Calculated properties

Crystal & System & Theory & Remark & Result \\
\hline
Ir(111) slab with a p(2×2) array of O adatoms in threefold fcc positions (¼ monolayer) & O atom (bonded to Mo) of intact adsorbed MoO2Cl2, surface coverage 0.98 nm⁻² & PBEsol ΔSCF on r2SCAN+rVV10 geometries & its lab check passed, but had no case like this; a bond of the surface opens & O 1s binding energy (referenced to the Fermi level, calibrated to one measured line) 529.85 eV \\
a-Al$_2$O$_3$ with OH coverage of 7.2 nm⁻² & surface O atom (bonded to H, and to C of the adsorbate; donating an H bond to O; 1.1 Å below the adsorbate-free surface's top heavy atom) beside reacted C2H2 (turned into C2H3O (with OH from the slab, on Al)), surface coverage 0.90 nm⁻² & PBEsol ΔSCF on r2SCAN+rVV10 geometries & one small patch, and a learned potential made the glass; the surface is metastable, as it has a lower form; other products may be lower & BE(O 1s) relative to E$_{vac}$ of the surface prior to adsorption (single-line experimental calibration) 537.84 eV; XPS chemical shift of O 1s from the substrate component 1.80 eV \\
hydroxylated ($\bar{1}$11) surface of monoclinic HfO$_2$ with 2.3 terminal and 2.3 bridging OH groups per nm² & surface O atom (bonded to Hf, and to Si of the adsorbate; accepting an H bond from O; level with the adsorbate-free surface's top heavy atom) beside the adsorbed product of the step O-H* + Si(OEt)4 → O-Si(OEt)3* + EtOH, surface coverage 0.76 nm⁻² & r2SCAN ΔSCF on r2SCAN+rVV10 geometries & its lab check passed, but had no case like this; the product may have lower forms & BE(O 1s) relative to E$_{vac}$ of the surface prior to adsorption (single-line experimental calibration) 535.18 eV; XPS chemical shift of O 1s from the substrate component -0.02 eV; initial-state O 1s chemical shift referenced to the substrate signal -0.64 eV; relaxation contribution to the O 1s chemical shift with respect to the substrate peak 0.62 eV \\
GaN(10-10), with one NH2 on each top Ga and one H on each top N & O atom (in ClMoO2; bonded to Mo) of the adsorbed product of the step N-H* + MoO2Cl2 → N-MoO2Cl* + HCl, coverage 1.01 per nm² & HSE06 ΔSCF on r2SCAN+rVV10 geometries & its lab check passed, but had no case like this; the product may have lower forms; less sure, as electrons probably drifted into a level that the hole pulls down & BE(O 1s) relative to E$_{vac}$ of the surface prior to adsorption (single-line experimental calibration) 534.85 eV \\
bare cubic TaN(100), distorted & O atom (bonded to H and C, and to Ta of the surface) of intact adsorbed iPrOH, coverage 0.65 per nm² & RPBE ΔSCF on r2SCAN+rVV10 geometries & its lab check passed, but had no case like this; the thin slab distorts; the surface is metastable, as it has a lower form; the slab is probably too thin, so it may be 0.4 eV off & O 1s binding energy (referenced to the Fermi level, calibrated to one measured line) 534.30 eV \\
α-cristobalite SiO$_2$(101) surface with 4.9 single silanol groups per nm² & surface O atom (bonded to H and Si, and to Ga of the adsorbate; 0.1 Å below the adsorbate-free surface's top heavy atom) beside the adsorbed product of the step O-GaMe2* + H2O → O-GaMe(OH)* + CH4 (earlier: GaMe3 binds at O-H and loses Me as CH4), surface coverage 0.61 nm⁻² & PBEsol ΔSCF on r2SCAN+rVV10 geometries & its lab check passed, but had no case like this; the product may have lower forms & BE(O 1s) relative to E$_{vac}$ of the surface prior to adsorption (single-line experimental calibration) 539.44 eV; XPS chemical shift of O 1s from the substrate component 1.50 eV \\
hydroxylated MgO(111), with 13.1 bridging OH per nm² & surface O atom (bonded to 3 Mg, and to Mg of the adsorbate; level with the adsorbate-free surface's top heavy atom) beside the adsorbed product of the step O-H* + MgCp2 → O-Mg(C5H5)* + CpH, coverage 1.09 per nm² & r2SCAN ΔSCF on r2SCAN+rVV10 geometries & its lab check passed, but had no case like this; the product may have lower forms & BE(O 1s) relative to E$_{vac}$ of the surface prior to adsorption (single-line experimental calibration) 531.25 eV; XPS chemical shift of O 1s from the substrate component -0.98 eV; initial-state O 1s chemical shift referenced to the substrate signal -1.06 eV; relaxation contribution to the O 1s chemical shift with respect to the substrate peak 0.08 eV \\
Si(100)-(2×1), with one H on each dimer atom & O atom (in C5H3F6O2; bonded to C, and to Si of the surface; accepting an H bond from O) of reacted hexafluoroacetylacetone (enol) (turned into C5H3F6O2 (with H from the slab, on Si)), coverage 0.85 per nm² & r2SCAN ΔSCF on r2SCAN+rVV10 geometries & its lab check passed, but had no case like this; other products may be lower & BE(O 1s) relative to E$_{vac}$ of the surface prior to adsorption (single-line experimental calibration) 537.05 eV \\
hydroxyl-covered monoclinic ZrO$_2$($\bar{1}$11) with a bridging OH density of 4.5 × 10¹⁴ cm⁻² & surface O atom (bonded to 2 H and Zr; donating an H bond to N; 0.7 Å above the adsorbate-free surface's top heavy atom) beside reacted benzotriazole (split into C6H4N3 (on Zr) and H (on O)), surface coverage 0.75 nm⁻² & r2SCAN ΔSCF on r2SCAN+rVV10 geometries & its lab check passed, but had no case like this; other products may be lower & BE(O 1s) relative to E$_{vac}$ of the surface prior to adsorption (single-line experimental calibration) 537.52 eV; XPS chemical shift of O 1s from the substrate component 2.86 eV; initial-state O 1s chemical shift referenced to the substrate signal 1.06 eV; relaxation contribution to the O 1s chemical shift with respect to the substrate peak 1.80 eV \\
amorphous Al$_2$O$_3$ layer between (001)-oriented TiN electrodes & O atom (bonded to 2 Al at 1.76 to 1.79 Å and 1 Ti at 2.18 Å; 2.1 Å into the amorphous Al2O3 from the electrode's outer plane) in a stack & PBEsol ΔSCF on r2SCAN geometries & atoms' shifts narrowly missed their lab check; one small model of the interface; the stack has a lower, rebuilt form; the oxide's binding energies are probably too high & O 1s binding energy relative to the Fermi level, calibrated to one measured line 531.14 eV \\
a-InGaZnO$_4$ with OH coverage of 6.9 nm⁻² & O atom (in Cl2HOZr; bonded to H and Zr, and to In of the surface) of the adsorbed product of the step O-ZrCl3* + H2O → O-ZrCl2(OH)* + HCl (earlier: ZrCl4 binds at O-H and loses Cl as HCl), surface coverage 0.86 nm⁻² & r2SCAN ΔSCF on r2SCAN+rVV10 geometries & its lab check passed, but had no case like this; one small patch, and a learned potential made the glass; the surface is metastable, as it has a lower form; the product may have lower forms & BE(O 1s) relative to E$_{vac}$ of the surface prior to adsorption (single-line experimental calibration) 536.18 eV; XPS chemical shift of O 1s from the substrate component 1.64 eV; initial-state O 1s chemical shift referenced to the substrate signal 0.34 eV; relaxation contribution to the O 1s chemical shift with respect to the substrate peak 1.30 eV \\
hydroxyl-terminated wurtzite ZnO(0001) with bridging OH at a surface density of 5.6 nm⁻² & surface O atom (bonded to H and 2 Zn; accepting an H bond from N; 0.3 Å above the adsorbate-free surface's top heavy atom; one of 2 alike) beside intact adsorbed aniline, surface coverage 0.92 nm⁻² & HSE06 ΔSCF on r2SCAN+rVV10 geometries & the slab has an unscreened polarization field; the slab's own field lowers the top's lines by roughly 0.2 eV against the substrate's; a bond of the surface opens & BE(O 1s) relative to E$_{vac}$ of the surface prior to adsorption (single-line experimental calibration) 534.33 eV; XPS chemical shift of O 1s from the substrate component 1.21 eV \\
Mo(110)-(2×1)-O (θ = 1/2, 3-fold hollow sites) & surface O atom (bonded to 3 Mo, and to Si of the adsorbate; 0.3 Å above the adsorbate-free surface's top heavy atom) beside reacted Si(nPr)Cl3 (split into C3H7Cl2Si (on O) and Cl (on Mo)), surface coverage 0.89 nm⁻² & r2SCAN ΔSCF on r2SCAN+rVV10 geometries & its lab check passed, but had no case like this; other products may be lower & O 1s binding energy (referenced to the Fermi level, calibrated to one measured line) 531.77 eV \\
metal-insulator-metal stack of monoclinic (010) HfO$_2$ with (001) TiN electrodes & O atom (bonded to 2 Hf at 1.97 to 2.10 Å and 1 Ti at 2.08 Å; 3.0 Å from the defect's centre; 2.0 Å into the monoclinic HfO2(010) from the electrode's outer plane) at interstitial F (2.0 Å into the monoclinic HfO2(010) from the electrode's outer plane) in a stack & LAK ΔSCF on r2SCAN geometries & atoms' shifts narrowly missed their lab check; one small model of the interface; the stack has a lower, rebuilt form; includes a wider rearrangement of the stack; atoms move off their sites; the oxide's binding energies are probably too high & O 1s binding energy relative to the Fermi level, calibrated to one measured line 530.84 eV \\
surface-hydroxylated anatase TiO$_2$(001) (4.7 OH_t/nm²) & surface O atom (bonded to Ti, and to Ti of the adsorbate; accepting an H bond from O; level with the adsorbate-free surface's top heavy atom) beside the adsorbed product of the step O-H* + Ti(NMe2)4 → O-Ti(NMe2)3* + HNMe2, surface coverage 0.78 nm⁻² & r2SCAN ΔSCF on r2SCAN+rVV10 geometries & its lab check passed, but had no case like this; the real surface's full reconstruction is left out; the product may have lower forms & BE(O 1s) relative to E$_{vac}$ of the surface prior to adsorption (single-line experimental calibration) 535.60 eV; XPS chemical shift of O 1s from the substrate component -0.05 eV; initial-state O 1s chemical shift referenced to the substrate signal -0.36 eV; relaxation contribution to the O 1s chemical shift with respect to the substrate peak 0.31 eV \\
pristine NiSi(010) in the Pnma setting with b as the smallest lattice parameter & O atom (in CO; bonded to C) of reacted Mo(CO)6 (split into C5MoO5 (on Ni and Si) and CO (on Ni)), surface coverage 0.89 nm⁻² & RPBE ΔSCF on r2SCAN+rVV10 geometries & its lab check passed, but had no case like this; the thin slab distorts; the surface is metastable, as it has a lower form; other products may be lower & O 1s binding energy (referenced to the Fermi level, calibrated to one measured line) 532.72 eV \\